ScAu, (110) film, about 14 Å thick, with Mn for the outermost Sc by PBEsol -> work function 4.20 eV
Y<sub>2</sub>PtIn in P4/mmm, No. 123, (110) surface, 12.5 Å film by HISS -> work function 3.44 eV